Simulation summary

Crystal	Space group	Case	Theory	Remark	Net spin moment of the cell [μB]	Largest spin moment on one atom [μB]
Ga1 O3 Sc1	No. 161	N_O, doped with 16.7% nitrogen	mBJ	-	1	0.592
N2 Si1 Zn1	No. 156	neutral V_Zn, biaxially strained by -0.75% in the (0001) plane (ordered-cell indices), supercell of 36 atoms	PBEsol	doubtful	0.220	0.046